[r²SCAN] diamond (Fd-3m) with Tl on 1.56% of the C sites (2.8×10²¹ cm⁻³), periodic array of neutral dopants, at the undoped r2SCAN lattice, no spin-orbit coupling (remark: not checked against measurements): magnetic moment per dopant = 0.99 μB, magnetic moment on Tl = 0.17 μB, magnetic moment on Tl's neighbors = 0.38 μB
[LAK on r2SCAN geometries] BAs (F-43m) at a substitutional O doping level of 5.7×10²⁰ cm⁻³ (As-site dopant fraction x = 1.56%), periodically repeated neutral impurities of C2v symmetry, r2SCAN lattice of the pure host, spin-orbit coupling not included (remark: not checked against measurements; another form is close in energy, and other methods may prefer it): magnetic moment per dopant = 1 μB, magnetic moment on O = 0.03 μB, magnetic moment on O's neighbors = 0.41 μB
[r²SCAN] ZnTe (F-43m) with In on 3.12% of the Zn sites (5.6×10²⁰ cm⁻³), periodic array of neutral dopants, at the undoped r2SCAN+rVV10 lattice, no spin-orbit coupling (remark: not checked against measurements; its carriers are neither clearly free nor bound): magnetic moment per dopant = 0.92 μB, magnetic moment on In = 0.25 μB, magnetic moment on In's neighbors = 0.40 μB
[TASK on r2SCAN geometries] MgZnO₂ in space group Pmc2₁ with 3.12% Mo substitution on the Mg sublattice, 6.6×10²⁰ cm⁻³, ordered alloy, periodic array of neutral dopants, at the undoped r2SCAN lattice, site symmetry 1, no spin-orbit coupling (remark: not checked against measurements; another form is close in energy, and other methods may prefer it; dopant states pin the Fermi level, so the carrier count is an estimate): magnetic moment per dopant = 3.45 μB, magnetic moment on Mo = 2.69 μB, magnetic moment on Mo's neighbors = 0.11 μB
[TASK on r2SCAN+rVV10 geometries] F-doped 2H-MoTe₂ (P63/mmc) with 1% of Te sites substituted (2.6×10²⁰ cm⁻³), 3D bulk layered phase, charge-neutral ordered dopants, undoped r2SCAN+rVV10 cell, dopant site with only a mirror plane (m), no spin-orbit (remark: not checked against measurements; another form is close in energy, and other methods may prefer it): magnetic moment per dopant = 1 μB, magnetic moment on F = 0.03 μB, magnetic moment on F's neighbors = 1.22 μB
[TASK on r2SCAN geometries] AlAs (F-43m) at a substitutional O doping level of 6.8×10²⁰ cm⁻³ (As-site dopant fraction x = 3.12%), neutral dopants in a periodic supercell, lattice constants fixed at the undoped r2SCAN values, 3m site symmetry, without SOC (remark: not checked against measurements): magnetic moment per dopant = 1 μB, magnetic moment on O = 0.04 μB, magnetic moment on O's neighbors = 0.22 μB
[LAK on r2SCAN geometries] Be-doped 4H-SiC (P6₃mc, 1.3×10²¹ cm⁻³, 2.78% of Si sites substituted), dopants: neutral and periodic, site: hexagonal, neighbors: 4 C, lattice: undoped r2SCAN, site symmetry: 3m, SOC: off (remark: not checked against measurements; another form is close in energy, and other methods may prefer it): magnetic moment per dopant = 0.44 μB, magnetic moment on Be = 0.03 μB, magnetic moment on Be's neighbors = 0.18 μB
[TASK on r2SCAN geometries] CdTe (F-43m) at a substitutional Cu doping level of 9.0×10²⁰ cm⁻³ (Cd-site dopant fraction x = 6.25%), ordered neutral dopants, r2SCAN+rVV10 lattice parameters of the pristine host, spin-orbit coupling neglected (remark: not checked against measurements): magnetic moment per dopant = 0.35 μB, magnetic moment on Cu = 0.07 μB, magnetic moment on Cu's neighbors = 0.13 μB